Simulation summary

* TiV2Mo (Immm), on the lattice of TiV2Cr: GGA-PBEsol calculated VBM–CBM gap 0.00 eV
* MoCo2Ni (P4/mmm): PBEsol+DMFT maximum PM-phase persistent d-shell moment 0.166 μ_B, highest instantaneous on-site magnetic moment of the d electrons 1.763 μ_B, mass enhancement factor 1.349